Calculated properties

Ba<sub>2</sub>LaNbO<sub>6</sub> (space group C2/m, #12) by r²SCAN => volumetric mass density 6.18 g/cm3, cohesion energy 6.44 eV per atom
LiSmSn (space group P6<sub>3</sub>mc, #186) by r²SCAN => volumetric mass density 6.27 g/cm3, E<sub>compound</sub> − E<sub>competing</sub> phases -72 meV per atom, total density of states (TDOS) at E<sub>F</sub> 0.17 per eV per atom